DFT results

r2SCAN+rVV10 run on GeSb₂S₄ (R3m, #160), P = 6 GPa finished: lowest optical phonon at the zone centre (negative if imaginary) = 59.16 cm⁻¹